Simulation summary

K2RhN2 (P-3m1) by r²SCAN → formation energy -0.16 eV/atom
Y3ReB7 (Cmcm) by r²SCAN → formation energy -0.67 eV/atom
olivine lithium iron arsenate (Pnma) by r²SCAN+U → formation energy -1.79 eV/atom
Rb3KPd2As2 (Pm) by r²SCAN+rVV10 → formation energy -0.45 eV/atom
Cs2NaAmI6 (Fm-3m) by r²SCAN+rVV10 → formation energy -1.56 eV/atom
CrNiSi (P-62m) by r²SCAN → formation energy -0.41 eV/atom
MnPd3Cu (C2/c) by r²SCAN → formation energy -0.30 eV/atom
C11H13N5 (C2/c) by r²SCAN+rVV10 → formation energy -0.04 eV/atom
NiRhZn6 (Fmmm) by r²SCAN → formation energy -0.20 eV/atom
LaIrB (Cmce) by r²SCAN → formation energy -0.75 eV/atom
BaMn6O12 (C2/m) by r²SCAN+U → formation energy -2.12 eV/atom
CaHfZn2 (P4/mmm) by r²SCAN → formation energy -0.19 eV/atom